A (010)-oriented slab of Rh5V (about 11 Å thick, with Ir for the outermost Rh) was studied in TM, where its work function equals 5.1 eV.

Within PBEsol, a (010)-oriented IrLa2Mg4Rh surface (space group Amm2) (8.3 Å film) is found to have a surface energy γ of 1.0 J/m².

A Rh dopant on a Bi site (Rh_Bi) (site 2 of 2) in Bi4GeTe7 (space group P-3m1) (1 in 16) was studied in SCAN (remark: doubtful: it includes the strain energy of another functional's geometry), where its energy of substitution equals 0.1 eV.

The (001) surface of TaNb6Mo2 (space group C2/m) (9.2 Å film) was studied in r2SCAN, where its work function equals 3.7 eV.

a (010)-oriented GeSiSn2 surface (space group P21/m) (4.3 Å film, hydrogen-capped) was studied in vdW-DF2, where its electron affinity χ equals 3.7 eV.

Within rev-vdW-DF2, the neutral K vacancy (V_K) in CoH6K2Mg (space group P-3) (30-atom cell, from the pure elements) (remark: doubtful: it includes the strain energy of another functional's geometry) is found to have a formation energy E_f of 0.6 eV.

Within HSE06, a Sc dopant on a Ta site (Sc_Ta) (next to 7 Mo and 1 W) in Mo5Ta6W (space group Immm) (16.7% Sc) is found to have a near-Fermi-level density of states (DOS, window half-width ≈ 0.4 eV) of 0.798 states/eV per atom.

Within HSE06, a neutral Sr vacancy (15-fold site) in Sr4Ca3Au2 (space group C2/m) (27-atom cell) is found to have a near-Fermi-level density of states (DOS, window half-width ≈ 0.4 eV) of 0.735 states/eV per atom.

Within PBEsol, C4MoTi3 (space group I4/mmm) (remark: without LO-TO splitting) is found to have a highest optical phonon frequency at Γ of 660 1/cm.

Within sX-LDA, a Nb dopant on a vanadium site (Nb_V) in tetragonal scheelite bismuth vanadate (1 in 4) is found to have a computed max. energy gap near E_F of 3.240 eV and a computed highest occupied to lowest unoccupied eigenvalue gap of 3.240 eV.

Within MACE-MPA-0 (machine-learned potential), the neutral Hf vacancy (V_Hf) (site 4 of 4) in CHf4N4Nb (space group R3m) (30-atom cell, from the pure elements) is found to have a formation energy E_f of 1.8 eV.

An Ag dopant on a Cu site (Ag_Cu) in CuF6Fr2 (space group Fm-3m) (1 in 4) was studied in r2SCAN (remark: doubtful: the cells may differ in a second way, such as a distortion that only some of them made, so their differences needn't come from the stated change), where its near-Fermi-level density of states (DOS, window half-width ≈ 0.4 eV) equals 0.282 states/eV per atom and its degree of spin polarisation around E_F equals 80.89 %.